Computed values

Task: estimate the r2SCAN result for YIrPO [P4/nmm].
Answer: occupation n_2p per O atom 4.9 and occupied O 2p band center relative to the Fermi level -4.88 eV

Q: What does r2SCAN give for Sc₂Zn₁₆In [R3m]?
A: The occupation n_3d per Sc atom is 2.4, the occupied Sc 3d band center relative to the Fermi level is -1.70 eV, the occupation n_3d per Zn atom is 10, the occupied Zn 3d band center relative to the Fermi level is -7.99 eV, the occupation n_5s per In atom is 1.6 and the occupied In 5s band center relative to the Fermi level is -6.44 eV.

Task: estimate the r2SCAN result for Nb12Bi3Sb [Pmmm].
Answer: occupation n_4d per Nb atom 4.4, occupied Nb 4d band center relative to the Fermi level -1.89 eV, occupation n_6s per Bi atom 1.4, occupied Bi 6s band center relative to the Fermi level -12.16 eV, occupation n_6p per Bi atom 3.3 and occupied Bi 6p band center relative to the Fermi level -4.16 eV

Q: What does r2SCAN+rVV10 give for Bi2Sn3Te6 [R3m]?
A: The occupation n_6s per Bi atom is 2.0, the occupied Bi 6s band center relative to the Fermi level is -11.72 eV, the occupation n_6p per Bi atom is 2.7, the occupation n_5s per Sn atom is 1.8, the occupied Sn 5s band center relative to the Fermi level is -6.54 eV and the occupation n_5p per Sn atom is 2.1.

Q: What does r2SCAN give for EuAcMg₂ [P4/mmm]?
A: The occupation n_5d per Eu atom is 1.9, the occupied Eu 5d band center relative to the Fermi level is -1.37 eV, the occupation n_4f per Eu atom is 6.9, the occupied Eu 4f band center relative to the Fermi level is -0.53 eV, the occupation n_6d per Ac atom is 2.9 and the occupied Ac 6d band center relative to the Fermi level is -1.34 eV.

Task: estimate the r2SCAN+rVV10 result for C₁₂H₁₈N₂S₄ [P2₁/c].
Answer: occupation n_2p per C atom 2.9, occupied C 2p band center relative to the valence band maximum -5.05 eV, occupation n_1s per H atom 0.7, occupied H 1s band center relative to the valence band maximum -5.36 eV, occupation n_2p per N atom 3.7 and occupied N 2p band center relative to the valence band maximum -3.20 eV

Q: What does r2SCAN give for Co2TiSn [P63/mmc]?
A: The occupation n_3d per Co atom is 7.9, the occupied Co 3d band center relative to the Fermi level is -2.38 eV, the occupation n_3d per Ti atom is 2.9, the occupied Ti 3d band center relative to the Fermi level is -2.37 eV, the occupation n_5s per Sn atom is 1.4 and the occupied Sn 5s band center relative to the Fermi level is -8.87 eV.

Q: What does r2SCAN give for Pb₃ZrTi₂O₉ [Cm]?
A: The occupation n_3d per Ti atom is 2.0, the occupied Ti 3d band center relative to the valence band maximum is -3.46 eV, the occupation n_2p per O atom is 4.9 and the occupied O 2p band center relative to the valence band maximum is -2.65 eV.